Computed values

RhAsS (Pca21) by r²SCAN => elastic constant C11 337 GPa, elastic constant C12 63.7 GPa, elastic constant C13 65.7 GPa, elastic constant C22 339 GPa, elastic constant C23 62.9 GPa, elastic constant C33 340 GPa
CaSc2ZrO6 (R3) by r²SCAN => elastic constant C11 299 GPa, elastic constant C12 145 GPa, elastic constant C13 97.5 GPa, elastic constant C33 220 GPa, elastic constant C44 74.6 GPa, elastic constant C14 9.9 GPa
BaSr3Zr4O12 (Pm) by r²SCAN => elastic constant C11 271 GPa, elastic constant C12 105 GPa, elastic constant C13 107 GPa, elastic constant C22 278 GPa, elastic constant C23 90.3 GPa, elastic constant C33 272 GPa
MgSnN2 (I-42d) by r²SCAN => elastic constant C11 176 GPa, elastic constant C12 106 GPa, elastic constant C13 115 GPa, elastic constant C33 184 GPa, elastic constant C44 103 GPa, elastic constant C66 95.4 GPa
Ca6Co(CN2)2N3 (P21212) by r2SCAN and PBEsol+U => elastic constant C11 133 GPa, elastic constant C12 48.7 GPa, elastic constant C13 40.9 GPa, elastic constant C22 76.0 GPa, elastic constant C23 27.6 GPa, elastic constant C33 133 GPa
Pb3Zr2TiO9 (Cm) by r²SCAN => elastic constant C11 199 GPa, elastic constant C12 75.9 GPa, elastic constant C13 113 GPa, elastic constant C22 242 GPa, elastic constant C23 99.8 GPa, elastic constant C33 130 GPa
Pb5ZrTi4O15 (Cmm2) by r²SCAN => elastic constant C44 50.6 GPa, elastic constant C55 50.3 GPa, elastic constant C66 66.3 GPa
Cu(IO3)2 (P21) by r2SCAN and HSE06 => elastic constant C11 82.3 GPa, elastic constant C12 23.1 GPa, elastic constant C13 33.2 GPa, elastic constant C22 31.1 GPa, elastic constant C23 33.9 GPa, elastic constant C33 92.4 GPa